First-principles data

According to r2SCAN+rVV10, a single Al atom adsorbed on the Au(111) surface at a biaxial tensile strain of 3% (remark: this method missed its lab check on metal adatoms; one such structure, met by chance) has an adsorption energy from the free atom, once it has entered or rearranged the surface of -4.193 eV.